formula & space group & system & method & remark & result \\
\hline
V_O near the Si4O5N2/Si(001) interface & - & 1.9 Å into the amorphous Si4O5N2 from interface 1, total charge 0, reaction: among the atoms of Si-Si + H2O, a step that breaks Si-Si and O-H and forms Si-H and Si-H & r²SCAN+rVV10 + transition-state theory with a kT/h prefactor & one path at one site in one model; a more direct path may be much lower; not checked against measurements & log₁₀ of the forward reaction rate (s⁻¹) including zero-point energy at 125 °C 4.4; log₁₀ of the forward reaction rate (s⁻¹) including zero-point energy at 400 °C 8.1; log10(k_reverse [s⁻¹]) at 125 °C, incl. ZPE 5.3; log10(k_reverse [s⁻¹]) at 400 °C, incl. ZPE 8.7 \\
perovskite SrTiO3 with 1 In for Ti and 1 Ta for Ti in 8 formula units & - & lowest arrangement found, stress-free, space group P1, pseudocubic axes a ≤ b ≤ c, single domain at 0 K and fixed strain & r²SCAN+rVV10 with PBEsol's Born charges and ε∞ & this method missed its lab check; a very soft mode makes the permittivity uncertain along one axis; functionals give different space groups; the cell is polar, so this may be a frozen ferroelectric's response; omits the quantum motion that keeps real SrTiO3 non-polar & minimum principal static relative permittivity 58.3; intermediate principal static relative permittivity 180; largest principal component of the total (electronic + ionic) static dielectric tensor 281 \\
free-standing brookite TiO2(001) slab with 6 cation layers & - & hkl for a 9.2 × 5.4 × 5.1 Å cell, adsorbate-free, in-plane cell optimized, areas quoted as cleaved & r²SCAN on r²SCAN+rVV10 geometries & not checked against measurements; these methods wrongly put other TiO2 phases below rutile & ΔE vs. bulk rutile (P42/mnm) 265.3 meV per cation; ΔE_bulk of the parent crystal vs. rutile (P42/mnm) -28.7 meV per cation \\
amorphous indium zinc oxide with an atomic In:Zn ratio of 1:5 & - & Zn atom (neighbours O at 1.92, 1.92 and 2.04 Å; nearest metal Zn at 2.69 Å; 1.98 Å from the defect) at an O vacancy (charge +1; the missing O was bonded to 1 In and 3 Zn; nearest metals Zn at 2.0 Å, In at 2.0 Å, Zn at 2.3 Å, Zn at 2.4 Å and Zn at 3.6 Å) & DFT (r2SCAN) & a learned potential made the glass; this form is never the stable one in HSE06 & site-projected s spin magnetisation (PAW sphere) 0.019 electrons; p spin population ρp inside the atom's PAW sphere 0.033 electrons; nd↑ − nd↓ in the atom's PAW sphere 0.011 electrons \\
clean C54-TiSi2(001) surface & - & reaction C3H9Si* + H2O → C3H10Si + OH* at a full inhibitor layer of (dimethylamino)trimethylsilane (bound by SiMe3(NMe2) → SiC3H9* + C2H6N*; 1.3 per nm²), cell footprint 1.57 nm², gas pressure set to 10 Pa & transition-state theory on optB88-vdW//r²SCAN+rVV10 & r2SCAN+rVV10 missed its lab check on layers' densities and losses; the slab has a lower form; with estimated vibrations & log10 of the site-normalised net rate (s⁻¹) at 150 °C, parallel reactions not considered 3.2; log10 of the site-normalised net rate (s⁻¹) at 250 °C, parallel reactions not considered 2.8; log10 of the site-normalised net rate (s⁻¹) at 350 °C, parallel reactions not considered 2.5; log10 of the site-normalised net rate (s⁻¹) at 450 °C, parallel reactions not considered 2.3 \\
clean (110) surface of molybdenum & - & Cl atom (bonded to 3 Mo of the surface) of the adsorbed product of the step WCl5 → WCl4* + Cl*, surface coverage 0.89 nm⁻² & r²SCAN on r²SCAN+rVV10 geometries & the product may have lower forms & ground-state q_Bader(Cl) -0.63 e; final-state partial charge on Cl from Bader analysis, including the charge of the core hole -0.11 e; core-hole-induced increase in the adsorbate's Bader electron count (overestimates CT) 0.55 \\
amorphous InGaZnO4 with 6.9 OH per nm² & - & surface In atom (bonded to 5 O; 1.4 Å below the surface's top heavy atom) & r²SCAN+rVV10 & one small patch, and a learned potential made the glass; the surface is metastable, as it has a lower form & smallest bonded In–O distance 2.05 Å; longest In–O bond length 2.23 Å \\
AlI3 adsorbed on Al/Rh-terminated RhAl(110) precovered with 2.8 Me-amd per nm² & - & 1.77 nm² cell, Me-amd: N,N'-dimethylacetamidinate & RPBE//rev-vdW-DF2 & the same calculation in rev-vdW-DF2 missed its lab check on clean surfaces; it may split as it lands; an adsorbed state may be short-lived; the clean surface's cell may differ in width & ΔE_ads relative to the clean surface (positive = weaker adsorption) 2.04 eV \\
alpha-quartz SiO2 & P3221 & complex formed by an O monovacancy and F on the O site, q = 0, S = 1/2, approximately C1 symmetry & DD-PBE0 on HSE06 geometries & - & total spin population on the F atoms 0.01 electrons; total spin population on the O atoms 0.26 electrons; total spin population on the Si atoms 0.73 electrons \\
gaseous MoS3 & - & name: molybdenum trisulfide & ωB97M-V//ωB97X-D3(BJ) & not checked against measurements & vertical ionisation energy (VIE) 8.91 eV; vertical EA 3.25 eV; EA_ad 3.67 eV; vertical detachment energy of the anion 4.12 eV \\
bare ruthenium(0001) & - & reaction Ru(dmbd)(CO)3 → Ru(dmbd)(CO)2* + CO* (Ru(dmbd)(CO)3 = tricarbonyl(2,3-dimethylbutadiene)ruthenium) at a full inhibitor layer of trimethoxy(propyl)silane (bound by Si(nPr)(OMe)3 → SiC6H15O3* + ½ H2; 1.9 per nm²), less one molecule per cell,, 1.57 nm² of surface per supercell & optB88-vdW//r²SCAN+rVV10 & not checked against measurements & final-state energy with products adsorbed, relative to reactants at infinite separation -3.51 eV \\
bare W(110) & - & reaction Hf(NMe2)4 → C8H23HfN4* + H* (by C-H scission; Hf(NMe2)4 = tetrakis(dimethylamido)hafnium) at a full inhibitor layer of p-toluidine (bound by toluidine → C7H8N* + ½ H2; 2.0 per nm²), 1.48 nm² cell & optB88-vdW//r²SCAN+rVV10 & not checked against measurements; an unconfirmed saddle; the inhibitors move aside, over an unknown barrier & saddle-point energy relative to the isolated reactants 0.71 eV; ETS − EIS, with the adsorbed state as initial state (IS) 1.83 eV; TS energy on the inhibited surface relative to that on the uninhibited surface, each at its best site 3.63 eV \\
LiF(100) & - & ligand transfer F* + AlCl(CH3)2 → CH3* + AlFCl(CH3), which hands CH3 to a top Li atom (originally bonded to 5 F), periodic surface cell, 1.18 nm² in area & transition-state theory on HSE06-D3(BJ)//r²SCAN+rVV10 & r2SCAN+rVV10 missed its lab check on barriers; a higher saddle may lie on the way; a lower path may exist; the products lie above the transition state & log10 of the kinetic constant in s⁻¹ for the adsorbed molecule passing over the barrier at 150 °C -13.4; log10 of the kinetic constant in s⁻¹ for the adsorbed molecule passing over the barrier at 250 °C -8.7; log10 of the kinetic constant in s⁻¹ for the adsorbed molecule passing over the barrier at 350 °C -5.4 \\
bixbyite In2O3 & Ia-3 & Mg on the In site, In(C2) site, q = -1, without phonon-carrier scattering, n_def = 1e20 cm⁻³ & r²SCAN + T-matrix and Boltzmann transport & this method missed its lab check on dopants that give free carriers; the defect's scattering is probably a little low & lattice contribution to the thermal conductivity at 200 K 21.4 W/m-K; lattice contribution to the thermal conductivity at 400 K 9.30 W/m-K; lattice contribution to the thermal conductivity at 600 K 6.20 W/m-K \\
unsupported 8-cation-layer ZrO2 (112) slab cleaved from the tetragonal P42/nmc phase & - & indexing cell: 3.6 × 3.6 × 5.2 Å, supercell: 1×2, surfaces: bare & one-shot HSE06 on r²SCAN+rVV10 orbitals and geometries & not checked against measurements; it may have no barrier to the lower form; only metastable & surface energy γ (mean of both faces) 1.53 J m⁻²; ΔE vs. bulk monoclinic (P21/c) 539.6 meV per cation \\
Mg-doped polar orthorhombic HfO2 (Pca2₁) with Mg on 3.12% of cation sites and charge-compensating vacancies on 1.56% of O sites & - & film constrained in plane to the (111) net of the polar phase, biaxially strained by 0%, own lowest-energy orientation, alloy modeled by one Hf31MgO63 SQS & HSE06 on r²SCAN+rVV10 geometries & not checked against measurements & total energy relative to the ferroelectric orthorhombic (Pca2_1) film 0.0 meV per formula unit \\